{"formula": "tetragonal BeZnSe2", "sg": "I-42d, No. 122", "xc": "Boltzmann equation in r2SCAN", "off-diagonal share of the lattice thermal conductivity at 300 K from r2SCAN Boltzmann transport [%]": 0.98, "r2SCAN Boltzmann-transport lattice thermal conductivity anisotropy (highest/lowest direction) at 300 K": 1.02, "smallest principal value of the lattice thermal conductivity tensor at 300 K calculated with the r²SCAN functional [W/m·K]": 17.7, "average frequency-normalised phonon linewidth at 300 K (Boltzmann transport, r2SCAN) [%]": 0.55, "r2SCAN BTE lattice thermal conductivity at 300 K, averaged over x, y and z [W/m·K]": 17.85}
{"formula": "Y3GaO6", "sg": "Cmc21", "xc": "Boltzmann equation in r2SCAN+rVV10", "off-diagonal share of the lattice thermal conductivity at 300 K from r2SCAN Boltzmann transport [%]": 6.52, "r2SCAN+rVV10 anisotropy ratio (max/min) of the lattice thermal conductivity at 300 K": 1.6, "lowest directional κL at 300 K (r2SCAN+vdW) [W/m·K]": 5.22, "mean fractional phonon linewidth ⟨Γ/ω⟩ at T = 300 K from vdW-corrected r²SCAN [%]": 1.6, "r2SCAN BTE lattice thermal conductivity at 300 K, averaged over x, y and z [W/m·K]": 6.69}
{"formula": "orthorhombic CaYO4B", "sg": "Pnma, No. 62", "xc": "Boltzmann equation in r2SCAN", "off-diagonal share of the lattice thermal conductivity at 300 K from r2SCAN Boltzmann transport [%]": 8.01, "r2SCAN Boltzmann-transport lattice thermal conductivity anisotropy (highest/lowest direction) at 300 K": 1.92, "300 K lattice thermal conductivity (LTC) in the lowest-κ direction from r2SCAN Boltzmann transport calculations [W/m·K]": 3.86, "average frequency-normalised phonon linewidth at 300 K (Boltzmann transport, r2SCAN) [%]": 1.59, "r2SCAN BTE lattice thermal conductivity at 300 K, averaged over x, y and z [W/m·K]": 5.17}
{"formula": "RbScO2", "sg": "P63/mmc", "xc": "Boltzmann equation in r2SCAN", "off-diagonal share of the lattice thermal conductivity at 300 K from r2SCAN Boltzmann transport [%]": 2.00, "r2SCAN Boltzmann-transport lattice thermal conductivity anisotropy (highest/lowest direction) at 300 K": 1.41, "300 K lattice thermal conductivity (LTC) in the lowest-κ direction from r2SCAN Boltzmann transport calculations [W/m·K]": 7.10, "average frequency-normalised phonon linewidth at 300 K (Boltzmann transport, r2SCAN) [%]": 2.40, "mean phonon thermal conductivity at 300 K calculated with the r2SCAN functional [W/m·K]": 9.03}
{"formula": "orthorhombic BaSiO3", "xc": "Boltzmann equation in r2SCAN", "off-diagonal share of the lattice thermal conductivity at 300 K from r2SCAN Boltzmann transport [%]": 25.24, "r2SCAN Boltzmann-transport lattice thermal conductivity anisotropy (highest/lowest direction) at 300 K": 3.31, "300 K lattice thermal conductivity (LTC) in the lowest-κ direction from r2SCAN Boltzmann transport calculations [W/m·K]": 0.73, "average frequency-normalised phonon broadening at 300 K at the r2SCAN level [%]": 7.7, "r2SCAN BTE lattice thermal conductivity at 300 K, averaged over x, y and z [W/m·K]": 1.32}
{"formula": "M'-type TaLuO4", "xc": "Boltzmann equation in r2SCAN", "off-diagonal share of the lattice thermal conductivity at 300 K from r2SCAN Boltzmann transport [%]": 7.00, "r2SCAN Boltzmann-transport lattice thermal conductivity anisotropy (highest/lowest direction) at 300 K": 2.06, "smallest principal value of the lattice thermal conductivity tensor at 300 K calculated with the r²SCAN functional [W/m·K]": 2.98, "average frequency-normalised phonon linewidth at 300 K (Boltzmann transport, r2SCAN) [%]": 2.30, "r2SCAN BTE lattice thermal conductivity at 300 K, averaged over x, y and z [W/m·K]": 4.82}
{"formula": "tetragonal GaAgTe2", "sg": "I-42d, No. 122", "measured": "thermal conductivity = 1 W/(m K) (chalcopyrite, 300 K)", "xc": "Boltzmann equation in r2SCAN+rVV10", "off-diagonal share of the lattice thermal conductivity at 300 K from r2SCAN Boltzmann transport [%]": 5.75, "r2SCAN Boltzmann-transport lattice thermal conductivity anisotropy (highest/lowest direction) at 300 K": 1.04, "300 K lattice thermal conductivity (LTC) in the lowest-κ direction from r2SCAN Boltzmann transport calculations [W/m·K]": 1.53, "average frequency-normalised phonon linewidth at 300 K (Boltzmann transport, r2SCAN) [%]": 3.32, "r2SCAN BTE lattice thermal conductivity at 300 K, averaged over x, y and z [W/m·K]": 1.57}
{"formula": "tetragonal Cd2PI", "sg": "I-42d, No. 122", "xc": "Boltzmann equation in r2SCAN", "off-diagonal share of the lattice thermal conductivity at 300 K from r2SCAN Boltzmann transport [%]": 16.86, "r2SCAN Boltzmann-transport lattice thermal conductivity anisotropy (highest/lowest direction) at 300 K": 1.13, "300 K lattice thermal conductivity (LTC) in the lowest-κ direction from r2SCAN Boltzmann transport calculations [W/m·K]": 0.66, "average frequency-normalised phonon linewidth at 300 K (Boltzmann transport, r2SCAN) [%]": 5.28, "r2SCAN BTE lattice thermal conductivity at 300 K, averaged over x, y and z [W/m·K]": 0.69}
{"formula": "tetragonal PtTe", "sg": "P42/mmc, No. 131", "xc": "Boltzmann equation in r2SCAN", "off-diagonal share of the lattice thermal conductivity at 300 K from r2SCAN Boltzmann transport [%]": 0.37, "average frequency-normalised phonon linewidth at 300 K (Boltzmann transport, r2SCAN) [%]": 0.49}
{"formula": "tetragonal Ga2CuAsTe2", "sg": "I-4m2, No. 119", "xc": "Boltzmann equation in r2SCAN+rVV10", "off-diagonal share of the lattice thermal conductivity at 300 K from r2SCAN Boltzmann transport [%]": 0.39, "r2SCAN+rVV10 anisotropy ratio (max/min) of the lattice thermal conductivity at 300 K": 1.62, "lowest directional κL at 300 K (r2SCAN+vdW) [W/m·K]": 9.88, "mean fractional phonon linewidth ⟨Γ/ω⟩ at T = 300 K from vdW-corrected r²SCAN [%]": 0.7, "r2SCAN BTE lattice thermal conductivity at 300 K, averaged over x, y and z [W/m·K]": 13.97}
{"formula": "rhombohedral ZrCaN2", "sg": "R-3m, No. 166", "xc": "Boltzmann equation in r2SCAN", "off-diagonal share of the lattice thermal conductivity at 300 K from r2SCAN Boltzmann transport [%]": 2.05, "r2SCAN Boltzmann-transport lattice thermal conductivity anisotropy (highest/lowest direction) at 300 K": 1.70, "300 K lattice thermal conductivity (LTC) in the lowest-κ direction from r2SCAN Boltzmann transport calculations [W/m·K]": 8.64, "average frequency-normalised phonon broadening at 300 K at the r2SCAN level [%]": 2.2, "mean phonon thermal conductivity at 300 K calculated with the r2SCAN functional [W/m·K]": 12.69}
{"formula": "rhombohedral CdMgTeSe", "sg": "R3m, No. 160", "xc": "Boltzmann equation in r2SCAN+rVV10", "off-diagonal share of the lattice thermal conductivity at 300 K from r2SCAN Boltzmann transport [%]": 1.00, "r2SCAN Boltzmann-transport lattice thermal conductivity anisotropy (highest/lowest direction) at 300 K": 1.25, "300 K lattice thermal conductivity (LTC) in the lowest-κ direction from r2SCAN Boltzmann transport calculations [W/m·K]": 5.61, "average frequency-normalised phonon linewidth at 300 K (Boltzmann transport, r2SCAN) [%]": 1.50, "average κ_lat (r2SCAN+vdW, 300 K) [W/m·K]": 6.55}
{"formula": "monoclinic SnZnCu2Te3Se", "sg": "Cm, No. 8", "xc": "Boltzmann equation in r2SCAN+rVV10", "off-diagonal share of the lattice thermal conductivity at 300 K from r2SCAN Boltzmann transport [%]": 1.22, "mean fractional phonon linewidth ⟨Γ/ω⟩ at T = 300 K from vdW-corrected r²SCAN [%]": 1.6}
{"formula": "tetragonal Ga2AgNaO4", "sg": "I-4, No. 82", "xc": "Boltzmann equation in r2SCAN", "off-diagonal share of the lattice thermal conductivity at 300 K from r2SCAN Boltzmann transport [%]": 7.97, "r2SCAN Boltzmann-transport lattice thermal conductivity anisotropy (highest/lowest direction) at 300 K": 1.16, "300 K lattice thermal conductivity (LTC) in the lowest-κ direction from r2SCAN Boltzmann transport calculations [W/m·K]": 3.01, "average frequency-normalised phonon linewidth at 300 K (Boltzmann transport, r2SCAN) [%]": 3.08, "r2SCAN BTE lattice thermal conductivity at 300 K, averaged over x, y and z [W/m·K]": 3.33}
{"formula": "rhombohedral InZnAsSe", "sg": "R3m, No. 160", "xc": "Boltzmann equation in r2SCAN+rVV10", "off-diagonal share of the lattice thermal conductivity at 300 K from r2SCAN Boltzmann transport [%]": 0.81, "r2SCAN Boltzmann-transport lattice thermal conductivity anisotropy (highest/lowest direction) at 300 K": 1.08, "300 K lattice thermal conductivity (LTC) in the lowest-κ direction from r2SCAN Boltzmann transport calculations [W/m·K]": 9.84, "average frequency-normalised phonon linewidth at 300 K (Boltzmann transport, r2SCAN) [%]": 1.56, "r2SCAN BTE lattice thermal conductivity at 300 K, averaged over x, y and z [W/m·K]": 10.10}
{"formula": "Cu2CdSnTe3S", "sg": "Cm", "xc": "Boltzmann equation in r2SCAN+rVV10", "off-diagonal share of the lattice thermal conductivity at 300 K from r2SCAN Boltzmann transport [%]": 1.82, "r2SCAN+rVV10 anisotropy ratio (max/min) of the lattice thermal conductivity at 300 K": 1.34, "lowest directional κL at 300 K (r2SCAN+vdW) [W/m·K]": 3.30, "mean fractional phonon linewidth ⟨Γ/ω⟩ at T = 300 K from vdW-corrected r²SCAN [%]": 2.1, "r2SCAN BTE lattice thermal conductivity at 300 K, averaged over x, y and z [W/m·K]": 3.93}